First-principles data

With r²SCAN+SOC, we obtain for a lithium-on-magnesium substitution (Li(Mg)) in tetragonal Sr2MgIr4Ge3 [#115] (substituted fraction x = 1/4) (remark: doubtful: it includes the strain energy of another functional's geometry) a substitution energy of 0.30 eV.

Calculations on a tantalum-on-scandium substitution (Ta(Sc)) in tetragonal Sc2TiNbGe2 [#115] (substituted fraction x = 1/8) with hybrid DFT (HSE06) (remark: doubtful: it includes the strain energy of another functional's geometry) yield a substitution energy of 1.19 eV.

Calculations on a lead-on-tin substitution (Pb(Sn)) (site 1 of 2) in tetragonal LaRh4Sn6 [#121] (substituted fraction x = 1/18) with rev-vdW-DF2 (remark: doubtful: it includes the strain energy of another functional's geometry) yield a substitution energy of 0.66 eV.

Calculations on a silver-on-copper substitution (Ag(Cu)) in orthorhombic K2CuP [#63] (substituted fraction x = 1/8) with hybrid DFT (HSE06) yield a substitution energy of 0.09 eV.

Calculations on N substituting for O (next to 1 Nb and 2 Ru) in RuNbO4 [P-421m] (1 in 16) with DFT (r2SCAN) yield a substitution energy of 2.52 eV.

Calculations on a gallium-on-silicon substitution (Ga(Si)) in monoclinic Y3Co7Si2 [#12] (substituted fraction x = 1/6) with MACE-MPA-0 (machine-learned potential) yield a substitution energy of 0.95 eV.

With PET-OMat-S (machine-learned potential), we obtain for a bismuth-on-manganese substitution (Bi(Mn)) (5-fold site) in tetragonal manganese(II) nitride [#139] (substituted fraction x = 1/24) a substitution energy of 4.69 eV.

With DFT (LDA), we obtain for Ru substituting for Rh in Sr2Rh2Ga3 [C2/m] (1 in 8) (remark: doubtful: it includes the strain energy of another functional's geometry) a substitution energy of 1.13 eV.

With r²SCAN+SOC, we obtain for Sb substituting for P (4-fold site) in Ca2Pt7GaP3 [F222] (1 in 12) (remark: doubtful: it includes the strain energy of another functional's geometry) a substitution energy of 1.73 eV.

Calculations on an arsenic-on-nitrogen substitution (As(N)) (site 2 of 2) in hexagonal Nb2CN [#187] (substituted fraction x = 1/12) with MACE-MPA-0 (machine-learned potential) yield a substitution energy of 4.14 eV.

With BLYP, we obtain for an iodine-on-tellurium substitution (I(Te)) in cubic Ir2AuTe4 [#227] (substituted fraction x = 1/32) (remark: doubtful: it includes the strain energy of another functional's geometry) a substitution energy of 0.58 eV.

Calculations on a gallium-on-zinc substitution (Ga(Zn)) in orthorhombic Cu2ZnSnO4 [#25] (substituted fraction x = 1/4) with DFT (r2SCAN) (remark: doubtful: it includes the strain energy of another functional's geometry) yield a substitution energy of -0.40 eV.